Computed values

Calculations on a C atom (in C6H15HfO3; bonded to 2 H, O and C; one of 3 alike) of the adsorbed product of the step O-H* + Hf(OEt)4 → O-Hf(OEt)3* + EtOH on OH-terminated α-cristobalite SiO₂(101) bearing 4.9 single Si–OH groups per square nanometer (surface coverage 0.61 nm⁻²) with r²SCAN ΔSCF on r²SCAN+rVV10 geometries (remark: its lab check passed, but had no case like this; the product may have lower forms) yield a BE(C 1s) relative to E_vac of the surface prior to adsorption (single-line experimental calibration) of 291.74 eV.